Calculated properties

According to DFT (PBEsol), Sc2Ru4GaAl (P4/mmm) has a density of electronic states g(E) within roughly 0.4 eV on either side of the Fermi level of 0.993 states/eV per atom.
According to HSE06 hybrid DFT, Mn5Co6Si (001) (Immm) (5.9 Å film) (remark: doubtful) has a workfunction of 4.02 eV.
At the DFT-LDA level, a neutral missing Ga atom in ordered MgIn0.5Ga0.5 (P4/mmm) (32-atom cell, from the pure elements) (remark: doubtful: it includes the strain energy of another functional's geometry) shows a defect formation enthalpy ΔHf of 0.62 eV.
According to HSE06 hybrid DFT, a Cl substitutional on Te (site 1 of 6) in TiMo3Se2Te6 (P3m1) (1 in 18) (remark: doubtful: it includes the strain energy of another functional's geometry) has a substitutional energy of 0.51 eV.
According to HSE06 hybrid DFT, BeCd2SeTe2 (010) (Imm2) (6.4 Å film) has an EA of 3.70 eV.
According to DFT-LDA, Au3Sb2 (11-20) (R-3m) (5.9 Å film) (remark: doubtful: it includes the strain energy of another functional's geometry) has a γ_surf of 0.87 J m⁻².
At the MACE-MPA-0 (machine-learned potential) level, the (110) surface of Ta5Mo4Co (P4/mmm) (4.5 Å film) shows a γ_surf of 2.45 J m⁻².
According to HSE06 hybrid DFT, NbMo3W2CN5 (Pm) has a density of electronic states g(E) within roughly 0.4 eV on either side of the Fermi level of 0.335 states/eV per atom and an E_mix (ref. NbW5CN5 and NbMo5CN5, both Pm) of -14.53 meV per atom.
At the HSE06 hybrid DFT level, a neutral missing Ga atom (site 2 of 2) in Ga6AlAs7 (R3) (42-atom cell) shows a calculated HOMO-LUMO energy gap ΔEHL of 0.000 eV.
At the DD-r2SCANH level, CuInHf2O6 (R3) shows a calculated maximum gap around the Fermi energy of 3.606 eV and a calculated HOMO-LUMO energy gap ΔEHL of 3.606 eV.
At the DFT (PBEsol) level, a neutral Hf interstitial in MgHfO3 (R-3) (40-atom cell) shows a net spin magnetization integrated over the cell of 2 μB.
According to HSE06 hybrid DFT, InSbSnS (11-20) (R3m) (4.8 Å film) has a calculated VBM–CBM gap of 1.58 eV.
According to HSE06 hybrid DFT, ordered CdS0.8Se0.2 (I-4) has a unit-cell edge length a of 9.385 Å, a lattice parameter c of 5.938 Å, a crystal density of 4.885 g cm⁻³, a mean NN distance of 2.559 Å and a shortest interatomic distance d_min of 2.548 Å.
According to HSE06 hybrid DFT, ordered PtGe0.5Sn0.5 (100) (Pmmn) (6.0 Å film) has a calculated VBM–CBM gap of 0.00 eV.
According to r2SCAN+D3(BJ), a neutral H interstitial in TaVSi (P-62m) (27-atom cell) has a density of electronic states g(E) within roughly 0.4 eV on either side of the Fermi level of 0.464 states/eV per atom, a spin polarization near EF of -38.16 %, a net spin magnetization integrated over the cell of 10.54 μB and a largest on-site spin moment of 1.218 μB.
At the HSE06 hybrid DFT level, a Ca substitutional on Y (next to 12 Si) in Y2RhSi3 (P63/mmc) (1 in 8) shows a density of electronic states g(E) within roughly 0.4 eV on either side of the Fermi level of 0.255 states/eV per atom.